amorphous InGaZnO4 of low density (4.75 g/cm³), O atom (neighbours Zn at 1.92 Å (which has 4 O), Zn at 1.95 Å (4 O), In at 2.04 Å (2 O); 3.54 Å from the defect) at an O vacancy holding one H (charge 0; as H on metal; the missing O was bonded to 2 In and 1 Ga; nearest metals Ga at 1.8 Å, In at 2.0 Å, In at 3.0 Å, Zn at 3.1 Å and In at 3.8 Å) by r2SCAN (remark: a learned potential made the glass; this form is never the stable one in HSE06) -> s-channel spin population in the atom's projector augmented-wave sphere 0.007 electrons, atomic p spin population (PAW sphere) 0.119 electrons